{"compound": "a Si dangling bond (backed by two Ge and one O) near the interface of HfO2/SiO2 on Si0.75Ge0.25(001) strained to Si", "system": "0.4 Å into the Si0.75Ge0.25 from interface 4, the lower (001) face of Si0.75Ge0.25 against SiO2, total charge +1, reaction: Si-H + H on an anion → bare Si + H2", "method": "hybrid DFT (HSE06)", "remark": "one path at one site in one model; this method missed its lab check", "E(TS) − E(neutral DB) − E(H2, gas) − E(hole at Si0.75Ge0.25 VBM) [eV]": 0.49, "final-state energy minus the summed energies of the lone neutral dangling bond, gas-phase H2 and a hole at the Si0.75Ge0.25 valence band edge [eV]": -0.09}